Computed values

r2SCAN run on P dissolved in Ru finished: d(SFE)/dc = -47.638 mJ/m² per at.%, stacking fault energy of the pure metal = 702.062 mJ/m², solute-induced volume change ΔV per solute atom = -1.384 Å3
r2SCAN run on Zr dissolved in Ti finished: d(SFE)/dc = -3.190 mJ/m² per at.%, stacking fault energy of the pure metal = 349.498 mJ/m², solute-induced volume change ΔV per solute atom = 6.159 Å3
r2SCAN run on V dissolved in Ag finished: d(SFE)/dc = 0.763 mJ/m² per at.%, stacking fault energy of the pure metal = 18.212 mJ/m², solute-induced volume change ΔV per solute atom = -0.747 Å3
r2SCAN run on P dissolved in Ag finished: d(SFE)/dc = -2.195 mJ/m² per at.%, stacking fault energy of the pure metal = 18.212 mJ/m², solute-induced volume change ΔV per solute atom = -1.356 Å3
r2SCAN run on Na in Ag finished: d(SFE)/dc = -0.945 mJ/m² per at.%, stacking fault energy of the pure metal = 18.212 mJ/m², solute-induced volume change ΔV per solute atom = 3.806 Å3
r2SCAN run on Zr dissolved in Ag finished: d(SFE)/dc = 0.723 mJ/m² per at.%, stacking fault energy of the pure metal = 18.212 mJ/m², solute-induced volume change ΔV per solute atom = 4.827 Å3
r2SCAN run on La dissolved in Cu finished: d(SFE)/dc = -7.967 mJ/m² per at.%, stacking fault energy of the pure metal = 51.074 mJ/m², solute-induced volume change ΔV per solute atom = 22.437 Å3
r2SCAN run on Li in Cu finished: d(SFE)/dc = -1.198 mJ/m² per at.%, stacking fault energy of the pure metal = 51.074 mJ/m², solute-induced volume change ΔV per solute atom = 0.374 Å3